Simulation summary

α-Ga2O3 (R-3c) with Ce on 3.12% of the Ga sites (1.3×10²¹ cm⁻³), periodic array of neutral dopants, at the undoped r2SCAN lattice, no spin-orbit coupling by HSE06 on r2SCAN geometries (remark: not checked against measurements; one dopant per cell can't show mixed charge states) -> number of delocalized host-band carriers per dopant atom 0.00